Simulation summary

Compound, Case, Functional, Remark, Result
amorphous MgAl2O4, "reaction Al-O + HF → Al-F + H-O of one molecule with one Al-O bond, at one 1.74 Å bond picked as typical, with the attacked Al bonded to 4 O, and the leaving O to 2 Al and 1 Mg at angles of 94° and 122° to the bond", PBE0-D3(BJ) on r²SCAN+rVV10 geometries, the same calculation in r2SCAN+rVV10 missed its lab check on reaction energies; a learned potential made the glass; other bonds change too; the search is unsure in glasses with a metal; the molecule falls apart with no barrier; the attacked bond doesn't fully break; includes a lasting rearrangement of the glass, "net reaction energy E_rxn (reference: molecule in vacuum and empty glass matrix, negative values favorable) -0.24 eV"
reaction Cu(acac)2* → Cu(CH3C(O)CHC(CH2)O)(acac)* + H* on Al/Cu-terminated θ-CuAl2(101), acac: acetylacetonate, r²SCAN+rVV10//rev-vdW-DF2, this method puts whole depositions too far uphill, "reaction energy relative to isolated adsorbed species, without coadsorbate interactions 0.02 eV"
"WOCl4(ads) → WOCl3(ads) + Cl(ads) on tetragonal WSi2(112) (Si termination, Si precoverage 14.5 nm⁻²)", 1.24 nm² cell, rev-vdW-DF2, this method puts whole depositions too far uphill; the surface itself rearranges; the layer rearranges into a lower form than its reference; the search may have missed a lower arrangement of the layer, "reaction energy relative to isolated adsorbed species, without coadsorbate interactions -1.16 eV"
reaction Ta(NH3)Cp(CO)4* → Ta(NH3)Cp(CO)3* + CO* on N-terminated ε-TaN(10-11), -, r²SCAN+rVV10//rev-vdW-DF2, this method puts whole depositions too far uphill, "reaction energy relative to isolated adsorbed species, without coadsorbate interactions -2.19 eV"